{"compound": "silver cadmium oxide (Ag₂CdO₄)", "space_group": "#88", "method": "r2SCAN with spin–orbit coupling", "valence-band spin splitting Δ_v [meV]": 0.00, "spin-splitting coefficient α_VB [eV Å]": 0.00, "conduction-band spin splitting [meV]": 0.00, "conduction-band spin-splitting coefficient α [eV Å]": 0.00}
{"compound": "Hf-Zr-Pd compound HfZrPd", "space_group": "#129", "method": "DFT (r2SCAN)", "C11 [GPa]": 222, "C12 [GPa]": 88.1, "C13 [GPa]": 115, "C33 [GPa]": 158, "C44 [GPa]": 68.3, "C66 [GPa]": 54.1}